Calculated properties

formula, system, method, remark, Co-Si bond length (min) [angstrom], longest Co–Si bond [angstrom], surface–adsorbate Co–Ti bond length [angstrom]
"bare CoSi2(111), ending in a Si-Co-Si trilayer", "surface Co atom (bonded to 7 Si, and to Ti of the adsorbate; 0.4 Å below the adsorbate-free surface's top heavy atom) beside intact adsorbed TiCl4, coverage 0.91 per nm²", r2SCAN+rVV10, "at best metastable, as a reacted form is lower", 2.24, 2.46, 2.43